1. cubic perovskite cesium strontium fluoride: DFT (r2SCAN) E_f -3.67 eV per atom
2. TiPS3, 2D slab: DFT-PBEsol work function φ 4.26 eV